| compound | space group | system | method | result |
|---|---|---|---|---|
| O3-NaTiO2(10-14) slab | R-3m | - | r²SCAN | work function 1.56 eV |
| SbTe | P-3m1 | - | rev-vdW-DF2 | energy of formation -0.10 eV/atom |
| ThRu2Os2As10P2 | C2/m | - | PBEsol | energy of formation -0.49 eV/atom |
| BeAlF5 | C2/c | - | r²SCAN | static permittivity 4.1 |
| ordered Sn0.5Ge0.5Te | R3m | - | perturbation theory (r2SCAN) | electronic permittivity, as AMSET was given it 17.0 |
| ScTiWC3 | P3m1 | - | r²SCAN | shear modulus 193 GPa; Young's modulus 466 GPa |
| ordered Mg0.5Zn0.5As | Pca21 | start: r²SCAN, carriers: holes | G0W0 from r2SCAN, with spin-orbit coupling where it matters, averaged at 300 K, over all directions | mean hole mass by G0W0 0.33 mₑ |
| TiNiSi | F-43m | - | HSE06 | computed least direct gap 1.81 eV |
| In3O | I4/mmm | - | r²SCAN | density 6.63 g/cm³; cohesive energy 3.26 eV/atom; states at Fermi level 0.26 per eV per atom |
| YSc2Ti3B12 | P6mm | - | r²SCAN | phonon-limited resistivity at 300 K along the best direction in r2SCAN, with any correction for spin-orbit coupling 10.03 μΩ cm |
| V2SiO4 | Pmma | - | r2SCAN+U | density 4.54 g/cm³; energy above competing phases 17 meV/atom |
| PtHg2(100) slab | P4/mmm | - | PBEsol | surface energy 0.72 J/m2 |
| LiGaTiSiO6 | Cm | - | PBEsol | energy of formation -2.53 eV/atom |
| nitryl fluoride(111) slab | Cmcm | - | r2SCAN+rVV10 | surface energy 0.11 J/m2 |
| Tl2CaSe2 | R-3m | temperature: 600, bands: hse06, carriers: electrons, doping: 19 | AMSET without the carriers' screening of phonons (r2SCAN's bands fitted to HSE06's, with spin-orbit coupling) | mobility of electrons at 600 K by AMSET 5 cm²/(V s); mobility of electrons at 600 K by AMSET along the second-best axis 5 cm²/(V s); share of polar phonons in the pure crystal's scattering of electrons at 600 K 84 %; rate at which polar phonons scatter electrons in the pure crystal at 600 K 318.5 per ps; mobility with 10¹⁹ electrons per cm³ at 600 K by AMSET 5 cm²/(V s); conductivity with 10¹⁹ electrons per cm³ at 600 K by AMSET 8 S/cm |
| MgGa2N2 | R-3m | temperature: 300 | Boltzmann equation in the hybrid HSE06 | mean lattice thermal conductivity in HSE06 at 300 K 22.9 W/(m K); lattice thermal conductivity in its worst direction at 300 K by the Boltzmann equation in HSE06 22.76 W/(m K); ratio of the best direction's lattice thermal conductivity to the worst's at 300 K by the Boltzmann equation in HSE06 1.01; mean width of the phonons, as a share of their frequency, at 300 K by the Boltzmann equation in HSE06 1.37 %; share of the lattice thermal conductivity that is tunnelling between modes at 300 K by the Boltzmann equation in HSE06 0.75 % |